Ge incorporated on the Se sublattice (GeSe) (4-fold site) in monoclinic Bi2Se3O10 (C2/c) (site fraction 1/6) was studied in MGGAC, where its net spin moment of the cell equals 1.999 μB and its largest spin moment on one atom equals 0.287 μB.